compound  space group  case  method  remark  result
Mg3Y3Hg3Tl2In  No. 44  -  DFT (PBEsol)  -  ρ_calc 8.758 g/cm³; nearest-neighbor distance averaged over all atoms 3.089 Å; cell length a 5.084 Å; unit-cell edge length b 15.19 Å; unit-cell edge length c 7.196 Å; mean Tl–neighbor distance (8 nearest neighbors) 3.109 Å
Ir6InAl  No. 123  Co substituting for Ir (next to 4 In and 8 Ir), 1 in 24  r2SCAN meta-GGA  -  DOS within ~0.4 eV of E_F 0.919 states/eV per atom; spin polarisation in the vicinity of the Fermi level -2.75 %; total magnetization of the cell 1.967 Bohr magnetons; highest spin magnetic moment among all atomic sites 1.881 Bohr magnetons
MnFe4Co  No. 156  (11-20)-oriented surface, 7.3 Å film  DFT (PBEsol)  doubtful  surface energy γ 3.4 J m-2
Ta2Nb2Mn  No. 139  W substituting for Ta, 1 in 10  PET-OMAD-S (machine-learned potential)  -  substitution energy 0.4 eV